Calculated properties

When BH$_{3}$(a) → BH$_{2}$(a) + H(a) on the Ru(0001) surface with a preadsorbed fluorine density of 11.8 atoms/nm² (1.02 nm² surface supercell) is calculated with harmonic transition-state theory on RPBE//rev-vdW-DF2 (remark: the barrier may be too high, as the path starts above the reactants' lowest state), the log10 k$_{f}$(200 °C) in s⁻¹ is -1.0, the log10 k$_{f}$(300 °C) in s⁻¹ is 1.6, the log10 k$_{f}$(400 °C) in s⁻¹ is 3.4 and the log10 of the backward rate constant in site⁻¹ s⁻¹ at 300 °C and unit coverages is 5.0.
We ran harmonic transition-state theory on r²SCAN+rVV10//rev-vdW-DF2 on the reaction C2H6* → 2 CH3* on Mo(111) (remark: the same calculation in rev-vdW-DF2 missed its lab check on barriers) and found that its log10 k$_{f}$(200 °C) in s⁻¹ is -6.6, its log10 k$_{f}$(300 °C) in s⁻¹ is -3.3, its log10 k$_{f}$(400 °C) in s⁻¹ is -0.9, its log10 of the backward rate constant in site⁻¹ s⁻¹ at 300 °C and unit coverages is -8.5 and its log₁₀ of the surface reaction probability per collision from the gas phase at 300 °C is -14.3.